DFT results

Compound	System	Theory	Shortest Y–N bond length (central atom to ligand) [Å]	Maximum centre-to-ligand Y–N distance [Å]	Smallest N–Y–N bond angle [deg]	Largest N–Y–N bond angle [deg]
gaseous Y(NHMe)3⁺	doublet, cation of: tris(methylamido)yttrium	ωB97X-D3(BJ)	2.080	2.421	101	120